DFT results

crystal & symmetry & system & functional & remark & result \\
\hline
BH₃ on Ru(0001) & - & - & detailed balance with unit sticking on RPBE//rev-vdW-DF2 & the same calculation in rev-vdW-DF2 missed its lab check on binding energies & log10 k_des(200 °C) in s⁻¹ -8.3; log10 k_des(300 °C) in s⁻¹ -3.9; log10 k_des(400 °C) in s⁻¹ -0.8 \\
Ir adatom on free-standing O-doped 1H-TaS₂ monolayer (one upper-face S replaced by O) & - & - & RPBE on rev-vdW-DF2 geometries & not checked against measurements & permeation barrier across the sheet, referenced to the lowest-energy site 3.30 eV \\
amorphous In-Ga-Zn oxide (In:Ga:Zn = 2:3:1) & - & O atom (neighbours Ga at 1.90 Å (which has 3 O), Ga at 1.96 Å (5 O), In at 2.13 Å (5 O); 2.66 Å from the defect) at an O vacancy holding two H (charge +1; as H2; the missing O was bonded to 1 In, 2 Ga and 1 Zn; nearest metals Ga at 2.1 Å, Ga at 2.3 Å, In at 2.4 Å, Zn at 2.8 Å and Ga at 3.4 Å) & r²SCAN & a learned potential made the glass; this form is never the stable one in HSE06 & l = 0 component of the spin population in the atom's PAW augmentation sphere 0.006 electrons; on-site p spin magnetisation within the PAW radius 0.047 electrons \\
gas-phase dissociative ionization e⁻ + AlMe2F → AlMe2⁺ + F + 2 e⁻ & - & - & PBE0-D3(BJ)//ωB97X-D3(BJ) & not checked against measurements & Eth (thermochemical, 0 K) 12.85 eV \\
monoclinic (P21/c) Hf0.5Zr0.5O2 with Ce on 6.25% of the cation sites & - & clamped to the polar phase's (001) plane at -1% biaxial strain, in its own lowest orientation, one quasi-random Hf15Zr15Ce2O64 cell & PBEsol & not checked against measurements & shortest pseudocubic lattice parameter 5.011 Å; intermediate pseudocubic lattice parameter 5.208 Å; max(apc, bpc, cpc) 5.341 Å \\
*CH₃CH₂CH₃ → *CH₃CH₂CH₂ + *H on t-MoSi₂(112) (tetragonal phase, Si-terminated) & - & - & optB88-vdW//rev-vdW-DF2 & the same calculation in rev-vdW-DF2 missed its lab check & forward barrier Ea,fwd, referenced to the adsorbed reactant 1.51 eV; transition-state level on the energy profile, with the gas-phase reactant as zero 1.12 eV \\
Au adatom on freestanding monolayer 2H-MoS₂ under 4% biaxial tensile strain & - & - & HSE06 & such sites, shapes and spins missed their lab check & total spin moment, charge state +1 0.0 μB; shortest Au–S bond length, charge state +1 2.25 Å; Au atom height h relative to the outer atomic plane of the sheet at charge +1 2.18 Å; Bader charge on Au (q = +1) 0.34 e; total spin moment, charge state 0 1 μB; shortest Au–S bond length, charge state 0 2.37 Å \\
Ir(111), with a quarter layer of O in fcc hollows (2×2) & - & Zn atom (in CH3Zn; bonded to C, and to 3 Ir of the surface) of reacted ZnMe2 (split into CH3Zn (on Ir) and CH3 (on Ir)), coverage 0.98 per nm² & r2SCAN on r2SCAN+rVV10 geometries & other products may be lower & Bader effective charge of zinc in the ground state 0.70 e; final-state Bader charge of Zn, including the core-hole charge 1.11 e; ΔN_Bader of the adsorbate (core-hole state minus ground state, overestimates charge transfer) 0.64 \\
ClF3 adsorbed on bare Rh(111) & - & coverage 1.01 per nm², reacted: split into Cl (on Rh) and 3 × F (on Rh), 3 Cl-F bonds opened & r2SCAN+rVV10 & - & shortest bond from adsorbate Cl to surface Rh 2.42 Å; shortest bond from adsorbate F to surface Rh 2.12 Å \\
chlorine interstitial defect in amorphous In-Ga-Zn oxide of metal composition In:Ga:Zn = 3:2:1 & - & at a site where it rests at charge -1 as a chloride ion, with Cl bonded to In at 2.56 Å, Zn at 2.64 Å, In at 2.94 Å, Fermi level at the conduction band minimum, against ½Cl2 & DD-PBE0 & a learned potential made the glass; not checked against measurements; one site in one model & defect formation energy E^f[X^q] for q = -1 -1.01 eV \\
one V atom on free-standing monolayer 1H-MoS2 with one S vacancy in the upper face & - & where it lands from above & r2SCAN+rVV10 & - & Bader charge on the V atom 0.96 e; Hirshfeld magnetic moment of V 1.86 μB; M_tot 1 μB; shortest V–Mo distance d_min 2.57 Å; shortest V–S distance d_min 2.61 Å \\
gaseous RhCp(thf)⁻ & - & quartet, in loosely held pieces, anion of: (cyclopentadienyl)(tetrahydrofuran)rhodium & ωB97M-V//ωB97X-D3(BJ) & a ground state's spin is unsure & electronic energy of the S = 1/2 state relative to the S = 3/2 state 0.08 eV \\
the aqueous cleavage of the Sn-O bond of Sn(OH)3-OSn(OH)2CH3 (a cluster model of a tin-oxo resist) by F⁻ & - & 3 further explicit waters, etchant at 1 mol/L, a path on which the metal first binds the new group & ωB97M-V/C-PCM//B3LYP-D4 & this method missed its lab check; the metal has fewer neighbors than in many solids, so may react far more easily than its film; the metal may hold too few waters; ωB97M-V's barriers on metals are below measured ones; forms with a further bridge, which can be much lower, were left out & effective activation Gibbs energy at 25 °C (maximum rise above the lowest preceding minimum, reactants included) 52.9 kJ mol⁻¹; log10(k_Eyring/s⁻¹) per bond at 25 °C with 1 mol/L etchant 3.5 \\
4H-SiC & - & boron–carbon complex (B(C)–Cᵢ), 4H polytype, charge 0, spin 1/2, on the quasi-cubic site of C, about Cs symmetry, nucleus: C with 4 Si at 1.88 to 1.91 Å, 2.99 Å from the atom with the most spin & DD-PBE0 on HSE06 geometries & this charge is never the stable one & ¹³C Fermi contact term a 12.7 MHz; ¹³C anisotropic hyperfine parameter b (A∥ = a + 2b) 1.00 MHz; spin density integrated over the atom's Voronoi cell 0.009 electrons \\
amorphous In-Ga-O with In:Ga = 1:5 & - & In atom (neighbours O at 2.00, 2.08, 2.08, 2.09 and 2.64 Å; nearest metal Ga at 3.10 Å; 6.16 Å from the defect) at an O vacancy (charge +1; the missing O was bonded to 3 Ga; nearest metals Ga at 1.7 Å, Ga at 2.7 Å, Ga at 2.7 Å, Ga at 3.2 Å and Ga at 3.3 Å) & r²SCAN & not checked against measurements; a learned potential made the glass; this method's Ga and In couplings were 30 to 70% too small in two measured radicals; the isotropic part lacks core polarization; this form is never the stable one in HSE06 & ¹¹⁵In isotropic hyperfine coupling constant 38.8 MHz; smallest-magnitude principal value of the ¹¹⁵In hyperfine tensor 38.5 MHz; ¹¹⁵In hyperfine coupling tensor principal component (intermediate in magnitude) 38.8 MHz; principal hyperfine parameter Aii of ¹¹⁵In (largest in magnitude) 39.0 MHz \\
diamond (C) & - & substitutional chlorine (Cl(C)), charge +2, 1 unpaired electron & HSE06 & from a small supercell, whose images affect the defect strongly & shortest Cl–C distance around Cl (×3) 1.71 Å; distance between Cl and its 4th closest C neighbour 2.01 Å \\
α-quartz SiO₂ & No. 154 & tin–oxygen complex (Sn(Si)–Oᵢ), charge +1, spin 1/2, about C1 symmetry, nucleus: Si with 4 O at 1.59 to 1.62 Å, 5.17 Å from the atom with the most spin & HSE06 & the isotropic part lacks core polarization & eigenvalue of A(²⁹Si) closest to zero 0.16 MHz; median-magnitude eigenvalue of A(²⁹Si) 0.55 MHz; ²⁹Si principal hyperfine coupling constant of largest magnitude 0.58 MHz \\
low-density a-InGaZnO₄ model with ρ = 5.53 g·cm⁻³ & - & O atom (bonded to 2 Ga and 1 Zn at 1.85 to 2.02 Å), defect-free, quenched sample 2 & HSE06 on r2SCAN geometries & such values missed their lab check; a learned potential made the glass; the sign means little, as η is near 1 & ¹⁷O quadrupole coupling C_Q (eQV_zz/h) 5.68 MHz \\
amorphous HfO₂ surface bearing 6.7 OH groups per nm² & - & reaction [C5H9O2]* + Hf(NMe2)4 → NMe2* + [C5H9O2]Hf(NMe2)3* (Hf(NMe2)4 = tetrakis(dimethylamido)hafnium) at a full inhibitor layer of pivalic acid (bound by tBuCOOH + OH* → C5H9O2* + H2O; 3.3 per nm²), 1.19 nm² cell & HSE06-D3(BJ)//r2SCAN+rVV10 & not checked against measurements; a higher saddle may lie on the way; an unconfirmed saddle; one patch of a glass that a learned potential made & TS energy relative to separated reactants 1.29 eV; activation energy Ea referenced to the adsorbed state 1.95 eV \\
α-Al₂O₃ & No. 167 & germanium–vacancy complex (Ge(Al)–V(O)), charge 0, spin 1/2, about C1 symmetry, nucleus: O with 3 Al at 1.81 to 1.92 Å, 2.31 Å from the atom with the most spin & PBEsol on HSE06 geometries & - & ¹⁷O isotropic hyperfine coupling constant -25.4 MHz; A_dip(¹⁷O) (A∥ = A_iso + 2A_dip) -5.84 MHz; ¹⁷O CQ 2.47 MHz; spin density integrated over the atom's Voronoi cell 0.039 electrons \\
sublimation 1/2 Ga2(C7H17N2)2Cl2H2(s) → GaC7ClH18N2(g) (C7H17N2 has SMILES CN(C)CC(C)(C)C[NH-]) & - & molecular crystal, space group P21/c, 2 formula units per primitive cell & PBE0-D4//rev-vdW-DF2 & the same calculation in rev-vdW-DF2 missed its lab check on differences between like compounds & static sublimation energy without vibrational contributions 124.7 kJ mol⁻¹; sublimation enthalpy at 298 K, estimated as the static lattice energy magnitude minus 2RT 119.8 kJ mol⁻¹ \\
amorphous Ta₂O₅ surface bearing 4.7 OH groups per nm² & - & reaction [C2H3O2]H* + Hf(NMe2)4 → [C2H3O2]Hf(NMe2)3* + HNMe2 (Hf(NMe2)4 = tetrakis(dimethylamido)hafnium) at a full inhibitor layer of acetic acid (bound by AcOH + OH* → C2H3O2* + H2O; 3.9 per nm²), less one molecule per cell,, 1.27 nm² cell, gas at 10 Pa & transition-state theory on optB88-vdW//r2SCAN+rVV10 & not checked against measurements; one patch of a glass that a learned potential made; the slab has a lower form; with estimated vibrations & lg(r_net / s⁻¹) per site, competing pathways excluded, T = 150 °C 4.1; lg(r_net / s⁻¹) per site, competing pathways excluded, T = 250 °C 3.9; lg(r_net / s⁻¹) per site, competing pathways excluded, T = 350 °C 2.5 \\
bare Cu(100) surface & - & ordered monolayer of the phosphonic acid C2H7O3P (R-PO(OH)2 → RPO3H* + ½ H2, R = ethyl), 3.94 molecules per nm², 1 per cell & rev-vdW-DF2 & this kind of calculation missed its lab check; such changes were mostly too negative & WF shift vs. uncoated substrate -1.31 eV \\
adsorbed Ta(HBr)NBr species on the N-terminated (101̄1) facet of ε-phase TaN & - & - & RPBE//rev-vdW-DF2 & the same calculation in rev-vdW-DF2 missed its lab check; some starts fell apart, so it may be short-lived & formation energy relative to Ta(s), HBr(g), NH₃(g) and H₂(g) -2.40 eV \\